crystal & space group & functional & remark & result \\
\hline
Ca$_{2}$ZnNSb & P2$_{1}$/m & DFT (PBEsol) & - & formation energy per atom -0.82 eV per atom \\
RbPbBi & P6$_{3}$mc & MVS & - & harmonic average of the effective mass of holes over crystal directions 0.295 m_e \\
Hg$_{3}$Cd$_{5}$S$_{7}$Se & P3m1 & DFT (LDA) & - & average volume per atom 24.8 Å^3/atom \\
Cu$_{2}$CdSiS$_{3}$Te & Cm & MS2 & doubtful: it includes the strain energy of another functional's geometry & formation energy per atom -0.36 eV per atom \\